Simulation summary

formula; system; method; remark; ΔE vs. the preferred site-symmetry-2 configuration [eV]; mean bond distance between the cerium atom and its first neighbours [Å]; deviation of the cerium position from the ideal site [Å]; net magnetisation per impurity atom [μB]
In₂O₃ (cubic, Ia-3) with a substitutional Ce content of 9.5×10²⁰/cm³ (3.12% of In lattice sites); periodic array of neutral dopants, site beside 6 O, at the undoped r2SCAN lattice, a competing form, moved to the site beside 6 O, site symmetry -3; DFT-r2SCAN; not checked against measurements; 0.05; 2.295; 0.00; 0.50